First-principles data

Task: estimate the r2SCAN+rVV10 result for LaSn2Bi in P4/mmm.
Answer: ħω_p (intraband, unscreened) 6.91 eV, smallest principal Drude plasma energy ħω_p 6.40 eV, lowest plasmon excitation energy 12.86 eV, plasmonic FOM (−Re ε/Im ε) at 633 nm 0.61, total solar absorptance of an opaque surface 26 % and luminous transmittance of a 10 nm thick film 21 %

Q: What does r2SCAN+rVV10 give for orthorhombic K3Rb4O2I3 in Immm?
A: The mean Bader atomic volume of rubidium is 29.1 Å^3, the mean Bader atomic volume of potassium is 22.5 Å^3, the mean Bader atomic volume of oxygen is 21.4 Å^3 and the mean Bader atomic volume of iodine is 60.4 Å^3.

Q: What does r²SCAN give for Mn2RhS4 in C2/m?
A: The atomic volume is 17 Å³ per atom.

Q: What does r²SCAN give for tetragonal Ga4Pt3Sr2Ge in P-4m2?
A: The σ_abs/V for a small spherical nanoparticle in water at λ = 400–700 nm is 24 μm²/μm³ and the σ_abs/V for a small spherical nanoparticle in water at λ = 700–1350 nm is 4.2 μm²/μm³.

Q: What does r2SCAN+U give for Mn3TiO8 in P63mc?
A: The effective mass of electrons is 2.40 m₀.

Q: What does r²SCAN give for Sr4CuAgN2 in Amm2?
A: The interband part of Im ε(ω) at a photon energy of 0.5 eV is 3.1, the interband part of Im ε(ω) at a photon energy of 0.75 eV is 1.3, the interband part of Im ε(ω) at a photon energy of 1 eV is 4.9, the interband part of Im ε(ω) at a photon energy of 1.25 eV is 18, the interband part of Im ε(ω) at a photon energy of 1.5 eV is 16 and the interband part of Im ε(ω) at a photon energy of 2 eV is 13.

Task: estimate the r2SCAN+rVV10 result for monoclinic C10H15N5O4 in P21.
Answer: bulk modulus 19 GPa

Q: What does r²SCAN give for monoclinic ZnCa2P2 in P21/c?
A: The per-atom electron population of the occupied Zn(3d) states is 10, the DOS-weighted average of E − E_VBM over occupied Zn 3d states is -7.21 eV, the per-atom electron population of the occupied P(3p) states is 4.9 and the DOS-weighted average of E − E_VBM over occupied P 3p states is -1.99 eV.

Task: estimate the r2SCAN+rVV10 result for orthorhombic Sn3MnSe4 in Cmmm.
Answer: atomic volume 25 Å³ per atom

Q: What does r²SCAN give for Sr2Pt4AgGe3 in P-4m2?
A: The per-atom electron population of the occupied Ge(4p) states is 3.0 and the EF-referenced center of mass of the occupied Ge 4p partial DOS is -3.73 eV.

Task: estimate the r2SCAN+rVV10 result for monoclinic ZnYCl5 in C2/c.
Answer: mean Bader atomic volume of yttrium 14.0 Å^3, mean Bader atomic volume of zinc 11.9 Å^3 and mean Bader atomic volume of chlorine 31.8 Å^3

Task: estimate the r²SCAN result for MgPd2In2 in P-3m1 (remark: metallic, and in good metals electrons carry most of the heat).
Answer: Pugh ratio (K/G) 2.37, longitudinal speed of sound 4.34 km s⁻¹, shear wave velocity 2.26 km s⁻¹, mean acoustic wave velocity 2.53 km s⁻¹, θD 280 K and κph,min 0.68 W/m·K

Task: estimate the r2SCAN + SOC result for BaRh2(P2O7)2 in P-1.
Answer: valence-band spin-splitting energy 0.00 meV, linear spin-splitting coefficient for holes 0.00 eV Å, conduction-band spin splitting Δc 0.00 meV and coefficient α of the linear-in-k spin splitting in the conduction band 0.00 eV Å

Task: estimate the r2SCAN+rVV10 result for rhombohedral Pb2NaCsI6 in R3.
Answer: EFG tensor eigenvalue Vzz for Cs 4.62 ×10²¹ V/m², EFG asymmetry (Cs) 0.00, Cs NQCC (absolute value) 0.383 MHz, highest ν_NQR(Cs) 0.082 MHz, EFG tensor eigenvalue Vzz for Na 0.063 ×10²¹ V/m² and EFG asymmetry (Na) 0.00

Task: estimate the r2SCAN + SOC result for orthorhombic IrGeP in Pmn21.
Answer: valence-band spin-splitting energy 0.00 meV and conduction-band spin splitting Δc 62 meV

Q: What does r²SCAN give for orthorhombic Pd3Ge in Cmcm?
A: The ħω_p (intraband, unscreened) is 5.39 eV, the smallest principal Drude plasma energy ħω_p is 4.88 eV, the lowest plasmon excitation energy is 19.51 eV, the plasmonic FOM (−Re ε/Im ε) at 633 nm is 0.40, the total solar absorptance of an opaque surface is 37 % and the luminous transmittance of a 10 nm thick film is 30 %.

Task: estimate the r2SCAN shifted to the HSE06 gap + SOC result for orthorhombic BiLi5S4 in Immm.
Answer: long-wavelength limit of the optical refractive index n∞ 2.51, clamped-ion dielectric permittivity ε(∞) 6.32, n at 589 nm 2.99, long-wavelength birefringence 0.091, Δn at 589 nm 0.442 and direct optical absorption onset E_onset at 1 μm⁻¹ 2.20 eV

Task: estimate the r2SCAN+rVV10 result for La2ZnBi4 in P-4m2.
Answer: per-atom electron population of the occupied La(5d) states 2.2, per-atom electron population of the occupied La(4f) states 0.2, EF-referenced center of mass of the occupied La 4f partial DOS -1.26 eV, per-atom electron population of the occupied Zn(3d) states 9.9, EF-referenced center of mass of the occupied Zn 3d partial DOS -7.73 eV and per-atom electron population of the occupied Bi(6s) states 1.7

Task: estimate the r²SCAN result for tetragonal Nb2ZrN in P4/nmm.
Answer: lightness in the CIE L*a*b* color space 81, CIE a* 0.00, yellowness (b*) 7 and C* value in CIELAB color space 7

Task: estimate the r2SCAN+U result for trigonal PtNiGeO6 in P-31c.
Answer: net magnetic moment μ 0.4 μB per atom

Task: estimate the r²SCAN result for Ba2TiVS6 in P-3m1.
Answer: mass density 4.15 g/cm3

Q: What does r²SCAN give for Cs2K2TeO5 in P42/mnm?
A: The heat of formation is -1.6 eV per atom.

Task: estimate the r2SCAN+U result for monoclinic FeZnBiO5 in P21/c.
Answer: E_above_hull 97 meV atom⁻¹, mass density 6.17 g/cm3 and formation energy with SOC -1.254 eV per atom

Task: estimate the r²SCAN result for KSeO3F in P-3m1.
Answer: per-atom electron population of the occupied K(3p) states 6.0, DOS-weighted average of E − E_VBM over occupied K 3p states -10.44 eV, per-atom electron population of the occupied Se(4p) states 1.4, DOS-weighted average of E − E_VBM over occupied Se 4p states -5.01 eV, per-atom electron population of the occupied O(2p) states 4.9 and DOS-weighted average of E − E_VBM over occupied O 2p states -1.79 eV

Task: estimate the r²SCAN result for tetragonal Ga4CuPd3Ba2 in P-4m2.
Answer: λ_dip (reflectance) 630 nm and dip reflectivity R_dip 67 %

Q: What does r2SCAN+rVV10 give for triclinic C7H3AsF8N4S3 in P-1?
A: The heat of formation is -0.7 eV per atom.

Task: estimate the r2SCAN+rVV10 result for monoclinic Pu2Br5 in P21/m.
Answer: atomic volume 31 Å³ per atom

Task: estimate the r²SCAN result for RbCoRhSe3 in P21/m.
Answer: DOS effective mass md* of the conduction band 3.9 m₀, Nc at 300 K 1.9e+20 cm⁻³, energy difference from the first conduction band to the next with the same spin 0.05 eV, mh* 3.2 m₀, mdh* 4.7 m₀ and VB effective density of states at 300 K 2.6e+20 cm⁻³

Q: What does r²SCAN give for Mg2TiPd8 in C2/m?
A: The σ_abs/V for a small spherical nanoparticle in water at λ = 400–700 nm is 12 μm²/μm³ and the σ_abs/V for a small spherical nanoparticle in water at λ = 700–1350 nm is 3.5 μm²/μm³.

Q: What does r2SCAN+U give for Sc7V9O24 in P1?
A: The VB effective density of states at 300 K is 7.9e+20 cm⁻³, the separation of the two highest valence bands in the VBM spin channel is 0.05 eV and the splitting between the highest spin-up and highest spin-down valence states is 2.36 eV.

Q: What does r²SCAN give for tetragonal In6La11Ge4 in I4/mmm?
A: The 5d-projected local density of states at the Fermi level per eV per lanthanum atom is 0.66, the 4f-projected local density of states at the Fermi level per eV per lanthanum atom is 0.063, the 5s-projected local density of states at the Fermi level per eV per indium atom is 0.025, the 5p-projected local density of states at the Fermi level per eV per indium atom is 0.59, the 4s-projected local density of states at the Fermi level per eV per germanium atom is 0.009 and the 4p-projected local density of states at the Fermi level per eV per germanium atom is 0.22.

Task: estimate the r²SCAN result for hexagonal Zn3PmP3 in P63/mmc.
Answer: atomic volume 20 Å³ per atom